Formula  Symmetry  System  Method  Result
MgZr2TiBi2  Immm  (100) surface, 8.3 Å film  DFT (PBE)  mean nearest-neighbour (NN) spacing 2.977 Å; slab thickness between the outermost nuclei 7.261 Å; separation of the closest pair of atoms 2.851 Å
Hf4C3N  Pm-3m, #221  neutral O_i, 32-atom cell  r2SCAN meta-GGA  largest atomic shift in the host crystal 0.319 Å